Computed values

## a 6-atom Zn cluster on hydroxylated monoclinic HfO2(-111), with 2.3 terminal OH and 2.3 bridging OH per nm², lowest flat-lying form
r2SCAN+rVV10 results
remark: the flat form may be barely stable, or a saddle; the flat form isn't level
minimum Zn-Zn interatomic distance in the cluster: 2.43 Å
min. distance to a surface oxygen atom: 1.99 Å
total Bader charge of the cluster: 0.41 e
cluster net spin magnetic moment from Hirshfeld analysis: 0.0 Bohr magnetons
cluster–support adhesion energy, E_adh (gas-phase cluster fixed in the adsorbed geometry as reference, positive for binding): 2.92 eV

## 4-atom Zn cluster on the bare GaAs(110) surface, lowest flat-lying form
r2SCAN+rVV10 results
remark: the flat form isn't level
minimum Zn-Zn interatomic distance in the cluster: 2.50 Å
min. distance to a surface gallium atom: 2.46 Å
total Bader charge of the cluster: 0.68 e
cluster net spin magnetic moment from Hirshfeld analysis: 0.0 Bohr magnetons
cluster–support adhesion energy, E_adh (gas-phase cluster fixed in the adsorbed geometry as reference, positive for binding): 3.91 eV

## a 3-atom Zn cluster on Ti(0001), lowest heaped or upright form
DFT (PBEsol) results
remark: the program warned about an electronic state; the slab's magnetism may be an artefact
minimum Zn-Zn interatomic distance in the cluster: 2.52 Å
min. distance to a surface titanium atom: 2.61 Å
cluster net spin magnetic moment from Hirshfeld analysis: 0.0 Bohr magnetons
cluster–support adhesion energy, E_adh (gas-phase cluster fixed in the adsorbed geometry as reference, positive for binding): 4.04 eV

## cluster of 3 Zn atoms on a 1L h-BN sheet, lowest flat-lying form
r2SCAN+rVV10 results
minimum Zn-Zn interatomic distance in the cluster: 2.70 Å
min. distance to a surface boron atom: 3.48 Å
total Bader charge of the cluster: 0.05 e
cluster net spin magnetic moment from Hirshfeld analysis: 0.0 Bohr magnetons
cluster–support adhesion energy, E_adh (gas-phase cluster fixed in the adsorbed geometry as reference, positive for binding): 0.47 eV